Computed values

- monoclinic Ge₃Hf₃N₈ [C2]: r2SCAN+rVV10 mean electron effective mass 0.61 electron masses
- monoclinic Rb₄Pd₃Ni₃S₈ [C2], under biaxial strain of +2% in the (001) plane, other dimensions fixed: r2SCAN+rVV10 mean electron effective mass 1.05 electron masses
- InGaAl2S6 [R3]: PBE+D3(BJ) mean electron effective mass 0.13 electron masses
- brookite TiO₂, +1.6% isotropic strain within the (010) plane: GFN1-xTB (tight binding) (remark: doubtful) mean electron effective mass 2.88 electron masses [observed: unstrained TiO2 (anatase, I41/amd): electron mass 1 m_e (smallest effective mass, slightly oxygen-deficient)]
- Cs2LiScCl6 [R-3m]: PBE (remark: doubtful) mean electron effective mass 3.60 electron masses
- Mg2Hg2Se3Te [Cm]: PBEsol+D3(BJ) (remark: doubtful: the gap is so narrow that the bands may be inverted) mean electron effective mass 0.07 electron masses
- monoclinic ordered ZnGeAs₀.₅P₁.₅ [C2], under 4.5 GPa pressure: PBEsol mean electron effective mass 0.36 electron masses
- Hg2Zn2S3Se [P3m1]: AM05+U mean electron effective mass 0.07 electron masses
- YGa2Al3N6 [P3m1]: PBE mean electron effective mass 0.25 electron masses
- CdZn2S3 [P3m1], -1.2% uniaxial strain along [1-100]: RPBE mean electron effective mass 0.17 electron masses
- monoclinic ordered Hf₀.₅Zr₀.₅GeO₄ [P2]: PBEsol mean electron effective mass 0.47 electron masses
- MoCrO6 [Amm2], -0.75% biaxial strain in the (001) plane: LAK mean electron effective mass 1.02 electron masses
- O3Br, sheet: PBEsol mean electron effective mass 2.95 electron masses
- cubic PbTiO3 [Pm-3m], at 12 GPa: r2SCAN mean electron effective mass 0.67 electron masses
- orthorhombic Ga₆AlSb₇ [Imm2], under 6 GPa pressure: LDA (remark: doubtful) mean electron effective mass 0.13 electron masses
- orthorhombic Li₂SiO₃ [Cmc2₁], -2.4% isotropic strain within the (001) plane: r2SCAN mean electron effective mass 0.57 electron masses